InZn$_{2}$Sc (Cmcm) was studied in DFT (r2SCAN) (remark: elastically unstable), where its C$_{11}$ equals 150 GPa, its C$_{12}$ equals 48.3 GPa, its C$_{13}$ equals 45.7 GPa, its C$_{22}$ equals 107 GPa, its C$_{23}$ equals 66.7 GPa and its C$_{33}$ equals 137 GPa.
NiY$_{2}$Ge$_{3}$ (P6/mmm) was studied in DFT (r2SCAN) (remark: metallic, and in good metals electrons carry most of the heat), where its Pugh's ratio B/G equals 1.51, its longitudinal elastic wave velocity (v$_{l}$) equals 5.37 km/s, its transverse acoustic velocity equals 3.19 km/s, its average sound speed v$_{avg}$ equals 3.53 km/s, its Debye characteristic temperature equals 390 K and its glass limit of κ$_{lat}$ equals 0.90 W/m-K.
Au$_{2}$La$_{3}$N (C2/c) was studied in DFT (r2SCAN), where its formation energy equals -1.03 eV/atom.
RhMg$_{3}$Ba (Pm$\bar{3}$m) was studied in DFT (r2SCAN), where its small-sphere absorption in water over the 400–700 nm range equals 19 μm²/μm³ and its small-sphere absorption in water over the 700–1350 nm range equals 12 μm²/μm³.